| crystal | space group | observed | functional | result |
|---|---|---|---|---|
| GaCoTa | No. 189 | - | r2SCAN | average Bader charge of Ta 1.09 e; average Bader charge of Co -0.88 e; average Bader charge of Ga -0.20 e |
| Ru2TaHf | No. 225 | - | r2SCAN | local magnetic moment on Ru 0.20 μ_B |
| FrLiSO3·2H2O | No. 8 | - | r2SCAN | splitting of the top two valence bands 0.83 eV |
| Ni5Cu | Cmmm | - | r2SCAN | L* 86; CIELAB a* 0.00; b* value 2; CIE 1976 a,b chroma 2 |
| In6Pd3Ca | No. 11 | - | r2SCAN | DOS at the Fermi level 0.35 per eV per atom |
| Ga4InZn | No. 12 | - | r2SCAN | ε2^inter(0.5 eV) 234; ε2^inter(0.75 eV) 143; ε2^inter(1 eV) 91; ε2^inter(1.25 eV) 61; ε2^inter(1.5 eV) 47; ε2^inter(2 eV) 26 |
| Fe3O16P2 | No. 12 | - | r²SCAN+U | magnetic moment 0.00 μB/atom |
| GaZn5Ba6 | No. 65 | - | r2SCAN | Ga 4p electron count per atom (filled states) 3.2; EF-referenced center of mass of the occupied Ga 4p partial DOS -0.82 eV |
| BaZnOS | P3m1 | BaZnOS (orthorhombic): band gap = 3.9 eV | HSE06 | theoretical smallest direct gap 3.56 eV; bandgap calculated with spin–orbit coupling (SOC) 3.46 eV |
| MoCuP2 | P63/mmc | - | r2SCAN | resistivity × MFP, worst axis 22.1 ×10⁻¹⁶ Ω m² |
| ZnNi2Sc2 | No. 127 | - | r2SCAN | DOS at the Fermi level 0.81 per eV per atom |
| Zn2Pt3Sc2 | No. 12 | - | r2SCAN | volume 16.8 A^3/atom |